Calculated properties

[r2SCAN+rVV10] tetragonal Mg2(SO4)S [I-42d, No. 122]: theoretical density = 2.26 g/cm3, E_compound − E_competing phases = 158 meV/atom, E_coh per atom = 4.59 eV atom⁻¹
[r²SCAN] hollandite-type KRu4O8(1 0 0) slab: work function = 4.15 eV
[r²SCAN] tetragonal Sr5GeP2 [I-4, No. 82] (remark: the magnetic order is undecided): largest local moment = 0.27 Bohr magnetons, net magnetization = 0.01 T, magnitude of the spin polarisation P at the Fermi energy = 97 %, energy change from FM to the most stable non-FM ordering = 1 meV per magnetic atom
[r2SCAN+rVV10] triclinic AgIn2O2(OH)4 [P-1, No. 2]: B0 = 116 GPa